B3LYP predicts that LuScInF7 (Immm) (remark: doubtful: it includes the strain energy of another functional's geometry) has a ΔH_mix relative to Sc2InF7 (Cmmm) and Lu2InF7 (Cmmm) of 1.312 meV atom⁻¹.